Calculated properties

Within r2SCAN meta-GGA, orthorhombic Mo2O5F2 (Fmm2) is found to have a net magnetic moment μ of 0.00 Bohr magnetons per atom.